Calculated properties

Formula; System; Theory; Electron affinity (EA) [eV]; experiment
wurtzite gallium(III) antimonide(101̄0) surface; 3.7 Å film; LAK; 3.57; GaSb (F-43m): electron affinity 4.06 eV (approximate value)